DFT results

Formula & Symmetry & System & Theory & Result \\
\hline
CoFe2Ni2Pt3 & Pmmm, #47 & Al substitutional on Fe (Al_Fe), substituted fraction x = 1/8 & r²SCAN & lattice constant a 3.610 angstrom; lattice parameter b 3.800 angstrom; cell length c 7.540 angstrom; average bond length at the dopant site (12 nearest neighbors) 2.648 angstrom; change in average atomic volume 0.114 % \\
LaPdCuZn & R3m & - & r²SCAN & lattice constant a 4.355 angstrom; cell length c 14.65 angstrom \\
Au2GaZr & Fm-3m, #225 & - & r²SCAN & lattice constant a 6.621 angstrom; ρ 12.70 g cm⁻³; average distance from each atom to its closest neighbor 2.867 angstrom; smallest interatomic separation 2.867 angstrom \\
tetragonal BaO3Ti & P4mm, #99 & Mg substitutional on Ti (Mg_Ti), 12.5% Mg doping & r²SCAN & lattice constant a 4.005 angstrom; cell length c 4.073 angstrom; average bond length at the dopant site (6 nearest neighbors) 2.112 angstrom; change in average atomic volume 0.919 % \\
Ir2MnTe6 & - & (010)-cut slab, thickness ≈ 8 Å, indices referred to the ordered cell & GGA-PBEsol & lattice constant a 5.339 angstrom; lattice parameter b 19.76 angstrom; average distance from each atom to its closest neighbor 2.535 angstrom; thickness excluding van der Waals radii 6.169 angstrom \\
AgCdAlTe3 & Cm & - & r²SCAN & lattice constant a 14.91 angstrom; lattice parameter b 4.452 angstrom; cell length c 6.473 angstrom \\
MnRuCoSi & F-43m & - & GGA-PBEsol & lattice constant a 5.724 angstrom; ρ 8.608 g cm⁻³; average distance from each atom to its closest neighbor 2.478 angstrom; smallest interatomic separation 2.478 angstrom \\
Br3InSn & R3c, #161 & Cd substitutional on In (Cd_In), substituted fraction x = 1/6 & GGA-PBEsol & lattice constant a 7.614 angstrom; cell length c 21.07 angstrom; average bond length at the dopant site (6 nearest neighbors) 2.843 angstrom; change in average atomic volume -2.292 % \\
Ba2MoO4 & I4/mmm & - & r²SCAN & lattice constant a 3.988 angstrom; cell length c 13.64 angstrom; ρ 6.653 g cm⁻³; average distance from each atom to its closest neighbor 2.226 angstrom; smallest interatomic separation 1.994 angstrom \\
Rb2CdSnTe4 & I-42m & - & HSE & lattice constant a 8.982 angstrom; cell length c 7.487 angstrom; ρ 5.016 g cm⁻³; average distance from each atom to its closest neighbor 3.028 angstrom; average nearest-neighbor distance around Rb (CN = 10) 3.816 angstrom \\
NiAuSn4 & P4/mmm & - & r²SCAN & lattice constant a 4.516 angstrom; cell length c 6.668 angstrom; ρ 8.918 g cm⁻³; average distance from each atom to its closest neighbor 2.762 angstrom; average nearest-neighbor distance around Ni (CN = 8) 2.739 angstrom \\
Al5PdY3 & P31m, #157 & - & r²SCAN & lattice constant a 6.992 angstrom; cell length c 4.382 angstrom \\